Computed values

uncharged aqueous species [WF$_4$(H$_2$O)$_2$], triplet state, octahedral geometry / B3LYP-D4/C-PCM with no outer waters / bond length from W to F 1.950 Å / bond length from W to water 2.155 Å